Calculated properties

compound & symmetry & case & method & remark & electron effective mass [mₑ] \\
\hline
PdBrCl & P2/c & (2,2) superlattice & PBE+rVV10L & - & 0.69 \\
AgInTe2 & I-42d & - & PBE & doubtful: the gap is so narrow that the bands may be inverted & 0.03 \\